CoSnH3 [Cmcm] / LDA / DOS within ~0.2 eV of EF: 0.351 states/eV per atom
hexagonal NbSTe [P-6m2, No. 187] / rev-vdW-DF2 / volume: 22.5 A^3/atom
trigonal WTiSSe3 [P3m1, No. 156] / GFN1-xTB (tight binding) / bulk modulus K: 53 GPa
trigonal Tl6Ti2VF18 [P-3m1, No. 164] / r²SCAN / largest local spin magnetic moment μ_spin: 0.980 μ_B
monoclinic Pb2BiTaS6 [C2/m, No. 12] / PET-OMat-S (machine-learned potential) / GH: 18.41 GPa / Hill-averaged Young's modulus: 49.98 GPa / νH: 0.358 / longitudinal wave speed cL in a polycrystal: 3.572 km/s / polycrystalline transverse sound velocity: 1.681 km/s / elastic Debye temperature θD: 191.6 K
trigonal ordered Mg0.5Zn0.5O [P3m1, No. 156], -1.6% uniaxial strain along [11-20] / PET-OMAD-S (machine-learned potential) / volume: 11.8 A^3/atom
Cd3SeTe2 [C2], +3% biaxial strain in the (001) plane, other dimensions held / PBEsol / DOS within ~0.2 eV of EF: 0.027 states/eV per atom / half-trace of the in-plane stress tensor (compression negative): 2.701 GPa
trigonal VSnS4 [P-3m1, No. 164] / PBE+D3(BJ) / total magnetic moment per atom: 0.17 μB per atom
hexagonal Ta4C3Si [P63/mmc, No. 194] / r²SCAN / bulk modulus K: 281 GPa
tetragonal KLaSn2O6 [P4/mmm, No. 123] / WC (remark: doubtful) / orientationally averaged effective hole mass (harmonic average): 2.056 m_e
rhombohedral ordered In0.8Al0.2As [R3m, No. 160] / PET-OMAD-S+D3(BJ) (machine-learned potential) / elastic stiffness coefficient c44: 23.27 GPa / νH: 0.312 / Vickers hardness HV from an empirical formula: 4.001 GPa / longitudinal wave speed cL in a polycrystal: 4.225 km/s / polycrystalline transverse sound velocity: 2.208 km/s / elastic Debye temperature θD: 247.3 K
hexagonal ZrN (zirconium nitride) [P63/mmc, No. 194], +1% uniaxial strain along [0001], other dimensions held / PBEsol / DOS within ~0.2 eV of EF: 0.277 states/eV per atom